Computed values

compound	symmetry	case	theory	mean nearest-neighbour distance [Å]	shortest Ti–neighbor distance in the first coordination shell [Å]	longest Ti bond length in the first coordination shell [Å]
TiTaCo6	P4/mmm, No. 123	ε = +3.6% along [100], all other strain components zero	LDA	2.480	2.467	2.542